{"formula": "Fe12V5O26(PO4)", "sg": "C2", "xc": "r2SCAN+U", "max. atomic moment [μ_B]": 3.95, "magnetization [T]": 0.00, "FM stabilisation energy against the most favourable competing order [meV per magnetic atom]": -70.6}
{"formula": "W2S5", "sg": "#166", "xc": "r2SCAN+rVV10", "E_f [eV/atom]": -0.50}
{"formula": "phosphorus(V) bromide (PBr5)", "sg": "#216", "xc": "HSE06", "computed lowest direct bandgap [eV]": 3.04}
{"formula": "BiInSe2(10-17) slab", "sg": "#166", "xc": "r2SCAN+rVV10", "surface energy per unit area [J m⁻²]": 0.38}
{"formula": "HfWO4", "sg": "P21/c", "xc": "r²SCAN", "density ρ [g/cm^3]": 10.11, "decomposition energy ΔEd (compound minus competing phases) [meV/atom]": 37, "atomisation energy per atom [eV/atom]": 7.20, "DOS at the Fermi level [per eV per atom]": 0.09}
{"formula": "Na4CrF6", "sg": "#123", "xc": "r2SCANh", "computed band gap Eg [eV]": 2.86}
{"formula": "Th3Os2Ga2", "sg": "#71", "xc": "r²SCAN", "shear modulus μ [GPa]": 41, "Young's modulus (Y) [GPa]": 110}
{"formula": "K3Rh2", "sg": "P4/nmm", "xc": "r²SCAN", "magnetic moment [μB/atom]": 0.00}
{"formula": "Fe2WO6", "sg": "R3m", "xc": "r²SCAN", "bulk modulus K [GPa]": 98}
{"formula": "K2NiC25N(PF6)F4", "sg": "#1", "xc": "r2SCAN+rVV10", "remark": "the magnetic order is undecided", "max. atomic moment [μ_B]": 1.64}
{"formula": "TiCrB4", "sg": "#191", "xc": "r²SCAN", "volume [A^3/atom]": 8.2}
{"formula": "CoPd5Si3", "sg": "#38", "xc": "a learned potential, harmonic, on a structure that the potential relaxed and DFT didn't", "MLIP-predicted lowest ω_opt(Γ) (< 0 if imaginary) [cm⁻¹]": 50, "maximum phonon frequency at Γ from a machine-learned interatomic potential (no NAC) [cm⁻¹]": 385, "lowest phonon frequency at cell-doubling wavevectors from a machine-learning potential (negative if imaginary) [cm⁻¹]": -72, "MLIP minimum phonon frequency ω_min (negative if imaginary, otherwise 0) [cm⁻¹]": -72, "highest phonon frequency from a machine-learned interatomic potential [cm⁻¹]": 440}
{"formula": "YIn3O6", "sg": "Pmc21", "xc": "r²SCAN", "computed lowest direct bandgap [eV]": 1.85}
{"formula": "rock-salt lithium bromide", "sg": "#225", "xc": "r²SCAN", "density ρ [g/cm^3]": 3.51, "decomposition energy ΔEd (compound minus competing phases) [meV/atom]": 7, "atomisation energy per atom [eV/atom]": 3.19, "measured": "density = 3.464 g/cm³ (298 K, given as specific gravity), cohesive energy = 614 kJ/mol (heats of formation)"}
{"formula": "antiperovskite Co3CuN", "xc": "r²SCAN", "E_f [eV/atom]": 0.05}
{"formula": "O1-CoO2", "sg": "P-3m1", "xc": "r2SCAN+U", "shear modulus μ [GPa]": 35, "Young's modulus (Y) [GPa]": 86}
{"formula": "DyFe4Al8", "sg": "#139", "xc": "r²SCAN", "altermagnetic (AM) stabilisation energy ΔE = min(E_non-AM) − min(EAM) [meV per magnetic atom]": -4.6}
{"formula": "BeTe2O3F4", "sg": "#31", "xc": "HSE06+D3", "computed band gap Eg [eV]": 5.53}
{"formula": "LiMnN", "sg": "#129", "xc": "r²SCAN", "density ρ [g/cm^3]": 4.13, "decomposition energy ΔEd (compound minus competing phases) [meV/atom]": 53, "atomisation energy per atom [eV/atom]": 3.74}
{"formula": "CuGaGe2As4", "sg": "I-4", "xc": "r²SCAN", "E_f [eV/atom]": -0.17}
{"formula": "Sn2GeO4", "sg": "#14", "xc": "r2SCAN+rVV10", "density ρ [g/cm^3]": 6.09, "decomposition energy ΔEd (compound minus competing phases) [meV/atom]": 73, "atomisation energy per atom [eV/atom]": 4.80}
{"formula": "FeAlRh2O6", "sg": "R3", "case": "(10-17) surface", "xc": "r2SCAN+U", "surface energy per unit area [J m⁻²]": 1.57}
{"formula": "Mg4(BH4)(BO3)2F", "sg": "P2", "xc": "r2SCAN+rVV10", "E_f [eV/atom]": -2.11}
{"formula": "Ni(SH)Br", "sg": "#31", "xc": "r2SCAN+rVV10", "magnetic moment [μB/atom]": 0.00}